First-principles data

Compound; Space group; Theory; N(E) within ~0.4 eV of E_F [states/eV per atom]
tetragonal Ti₂Ba₂S₅O; I4/mmm, no. 139; rev-vdW-DF2; 0.260